DFT results

Task: estimate the r²SCAN result for Y3Cu4Ge2 (space group P-62m).
Answer: Fermi-level density of states 0.47 per eV per atom

Task: estimate the r²SCAN result for Th3Ni4Si4 (space group Immm).
Answer: Fermi-level density of states 0.60 per eV per atom

Q: What does r²SCAN give for Ti2Ni3Cu2 (space group C2/m)?
A: The Fermi-level density of states is 0.44 per eV per atom.

Q: What does r²SCAN give for LaPd4As3 (space group P4/mmm)?
A: The Fermi-level density of states is 0.47 per eV per atom.

Task: estimate the r²SCAN result for TmNiGe3 (space group Cmmm).
Answer: Fermi-level density of states 0.24 per eV per atom

Task: estimate the r²SCAN result for Mn2VGa (space group Fm-3m).
Answer: Fermi-level density of states 0.49 per eV per atom

Task: estimate the r²SCAN result for Y3Pd4Ge4 (space group Immm).
Answer: Fermi-level density of states 0.55 per eV per atom

Q: What does r²SCAN give for SrNi2Si3 (space group Cmcm)?
A: The Fermi-level density of states is 0.20 per eV per atom.

Q: What does r²SCAN give for Y2Ni3GaSi4 (space group P-4m2)?
A: The Fermi-level density of states is 0.30 per eV per atom.

Q: What does r²SCAN give for ScMn4Si2 (space group P4_2/mnm)?
A: The Fermi-level density of states is 0.60 per eV per atom.

Task: estimate the r²SCAN result for Mo3MnB4 (space group Pm).
Answer: Fermi-level density of states 0.35 per eV per atom

Task: estimate the r²SCAN result for Y4AuS2 (space group Cmcm).
Answer: Fermi-level density of states 0.44 per eV per atom

Q: What does r²SCAN give for Ti4CN3 (space group Pm-3m)?
A: The Fermi-level density of states is 0.36 per eV per atom.

Q: What does r²SCAN give for WPd12Ga3 (space group P4/mmm)?
A: The Fermi-level density of states is 0.48 per eV per atom.

Q: What does r²SCAN+U give for Ba2NiRuO6 (space group P6_3/mmc)?
A: The Fermi-level density of states is 0.30 per eV per atom.

Task: estimate the r²SCAN result for Sc20Si12C (space group P2/m).
Answer: Fermi-level density of states 0.54 per eV per atom

Q: What does r²SCAN give for Ni3ZnSi2 (space group P1)?
A: The Fermi-level density of states is 0.32 per eV per atom.

Task: estimate the r²SCAN result for La3Mg2Ag (space group Cmmm).
Answer: Fermi-level density of states 0.78 per eV per atom

Task: estimate the r²SCAN result for Ti5Bi2 (space group C2/m).
Answer: Fermi-level density of states 0.84 per eV per atom

Q: What does r²SCAN give for Y2CuGa (space group P2_1/m)?
A: The Fermi-level density of states is 0.57 per eV per atom.

Task: estimate the r²SCAN result for Hf2CTe (space group R3m).
Answer: Fermi-level density of states 0.17 per eV per atom

Q: What does r²SCAN give for Rh4ZnGa3 (space group R-3m)?
A: The Fermi-level density of states is 0.17 per eV per atom.

Task: estimate the r²SCAN result for Ba3Ag4Zn2 (space group C2/m).
Answer: Fermi-level density of states 0.67 per eV per atom

Q: What does r²SCAN give for BaLa2Ag3 (space group P4/mmm)?
A: The Fermi-level density of states is 0.89 per eV per atom.

Task: estimate the r²SCAN+rVV10 result for BaScBi2 (space group C2/m).
Answer: Fermi-level density of states 0.28 per eV per atom

Task: estimate the r²SCAN result for Co8IrS8 (space group Fm-3m).
Answer: Fermi-level density of states 0.28 per eV per atom

Q: What does r²SCAN give for V2Fe3Zn2 (space group Cmmm)?
A: The Fermi-level density of states is 0.52 per eV per atom.

Task: estimate the r²SCAN result for Hf4Co4Si7 (space group I4/mmm).
Answer: Fermi-level density of states 0.34 per eV per atom

Task: estimate the r²SCAN result for Ta3W4Mo2 (space group P-3m1).
Answer: Fermi-level density of states 0.40 per eV per atom

Task: estimate the r²SCAN result for MgNbB4 (space group P6/mmm).
Answer: Fermi-level density of states 0.34 per eV per atom

Q: What does r²SCAN give for Ir2FeAl (space group Fm-3m)?
A: The Fermi-level density of states is 0.50 per eV per atom.

Q: What does r²SCAN give for Ca2PdPt4Sn3 (space group P-4m2)?
A: The Fermi-level density of states is 0.35 per eV per atom.